amorphous Sc0.8Pr0.2O1.5 on GaN / dielectric-dependent PBE0 (remark: a learned potential made the glass; 4f levels left out) / calculated insulator bandgap Eg: 5.709 eV